## adatom of Se on the Se face on free-standing monolayer WSSe (Janus 2H)
HSE06 results
remark: not checked against measurements
ΔEf (q = 0, solid Se reference): 1.46 eV

## O vacancy in a stack of orthorhombic Hf0.5Zr0.5O2 between W(001) electrodes with 6.0 more O per nm², in Hf0.5Zr0.5O2 (orthorhombic), d = 3.9 Å from the outer electrode plane at interface 2, bonded neighbors 2 Hf + 1 Zr, 7.5x10^13 cm^-2
HSE06 results
remark: one site in one model
defect-induced gain in Bader electrons of the electrode: 0.86
shortest Zr-Hf distance across the vacancy: 3.93 Å

## Al2O3 on (0001)-oriented Al0.25Ga0.75N, Al atom (bonded to 3 O at 1.75 to 1.85 Å and 1 N at 1.88 Å; 3.6 Å from the defect's centre; 0.8 Å into the amorphous Al2O3 from the interface at the N face (000-1) of Al0.25Ga0.75N) at an O vacancy (charge 0; 2.9 Å into the amorphous Al2O3 from the interface at the N face (000-1) of Al0.25Ga0.75N) in a stack
HSE06 ΔSCF results
remark: atoms' shifts narrowly missed their lab check; one small model of the interface; the glass has partly ordered; the frozen core made Al's shifts 12% off in test molecules
Al 2p core-level shift relative to the same atom in the defect-free structure: 0.10 eV

## pristine surface of amorphous InGaZnO4, Cl atom (bonded to Si, and to In of the surface) of intact adsorbed Si2Cl6, adsorption density 0.86 nm⁻²
PBEsol ΔSCF on r2SCAN+rVV10 geometries results
remark: not checked against measurements; one small patch, and a learned potential made the glass; at best metastable, as a reacted form is lower
Cl 2p3/2 BE shift (reference: Cl attached to Si in Si2Cl6 vapor): -0.75 eV

## a 4-atom Ru cluster on bare IrO2(110), unreacted with the surface
RPBE results
remark: the same calculation in r2SCAN+rVV10 missed its lab check; the thin slab distorts
energy of the heaped or upright form less the flat-lying form: 1.13 eV

## gaseous SH, name: sulfanyl radical
PBE0-D3(BJ)//ωB97X-D3(BJ) results
remark: not checked against measurements
IE_v: 10.37 eV
adiabatic IP: 10.36 eV
VEA: 2.19 eV
vertical detachment energy of the anion: 2.19 eV

## gas-phase reaction In(OMe)3 + H2O → In(OH)(OMe)2 + MeOH
r2SCAN-D4//PBE0-D3(BJ) results
remark: not checked against measurements
reaction enthalpy ΔHr at T = 298 K: -4.5 kJ mol⁻¹

## aq. reaction producing H2O + Ge(OH)3(OGeH3) from H2O2 + Ge(OH)3(GeH3), 1 M undissociated species in pure water, implicit solvent only
ωB97M-V/SMD//B3LYP-D4 results
remark: checked against only a few measurements
Gibbs free energy of reaction at 25 °C: -364.1 kJ mol⁻¹
Eel(products) − Eel(reactants): -378.6 kJ mol⁻¹

## the reactant complex of the gas-phase abstraction Ru(CH2CHCHCH2)(PhEt) + OH → Ru(cyclo[C(CHCH3)CHCHCHCHCH])(CH2CHCHCH2) + H2O, doublet; PhEt: ethylbenzene
ωB97X-V results
distance between the C and H atoms whose bond is broken in the reaction: 1.10 Å
Mayer bond order (MBO) of the C–H bond cleaved during the reaction: 0.94
d(O–H) for the bond formed by the reaction: 2.60 Å
Mayer bond order of the O–H bond formed in the reaction: 0.00

## the reaction CHCHO* → CHCO* + H* on Rh(211)
r2SCAN+rVV10//rev-vdW-DF2 results
remark: not checked against measurements; the slab's lower magnetic state isn't used
ΔEr (each adsorbed species calculated separately): -0.82 eV

## amorphous Ga-Zn mixed oxide with a molar Ga-to-Zn ratio of 1:5, Zn atom (bonded to 4 O; 3.56 Å from the defect) at an O vacancy holding one H (charge +1; as H on metal; the missing O was bonded to 4 Zn; nearest metals Zn at 1.7 Å, Zn at 2.1 Å, Zn at 2.7 Å, Zn at 2.7 Å and Ga at 3.2 Å)
LAK on r2SCAN geometries results
remark: such values missed their lab check; a learned potential made the glass
⁶⁷Zn quadrupole coupling constant (C_Q): 18.5 MHz

## clean RuAl(110), Al atom (bonded to 3 C, and to 2 Ru and Al of the surface) of intact adsorbed AlEt3, adsorption density 1.00 nm⁻²
RPBE ΔSCF on r2SCAN+rVV10 geometries results
remark: its lab check passed, but had no case like this; its calibration, in a metal, may not carry over
aluminum 2p3/2 electron binding energy below the Fermi level after calibration against a single experimental peak: 72.31 eV

## Si(100)-(2×1), with one F on each dimer atom, etch step (*Ge)SiF3 → *GeF + SiF2(g) (SiF2 leaving; once the site has reacted with 2 F2; Ge in place of two of the site's Si neighbours), 1.18 nm² cell
rev-vdW-DF2//r2SCAN+rVV10 results
remark: r2SCAN+rVV10 missed its lab check on barriers; other bonds change too; the products lie above the transition state; the saddle covers only part of the step
activation energy barrier: 2.77 eV
highest overall barrier between any state and a later state, with the desorption step counted: 2.89 eV

## Σ3 (110) twist grain boundary in diamond-cubic Ge
GGA-PBEsol results
remark: not checked against measurements
γGB: 0.557 J/m2

## W(NtBu)2(NMe2)2 adsorbed on dried amorphous SiO2, with strained, exposed Si and 1.4 free OH per nm², coverage 0.34 per nm², intact
r2SCAN+rVV10 results
remark: one small patch, and a learned potential made the glass; the surface is metastable, as it has a lower form
shortest bond from adsorbate W to surface O: 2.08 Å
shortest bond from adsorbate N to surface Si: 1.86 Å
largest Δd(W-N) on adsorption: 0.247 Å
largest Δd(C-N) on adsorption: 0.042 Å
largest Δd(C-H) on adsorption: -0.011 Å

## wurtzite aluminum nitride, Ge_{Al} defect
HSE06 results
remark: this method missed its lab check
highest stable charge state: 1 e
lower end of the stable charge-state range: -1 e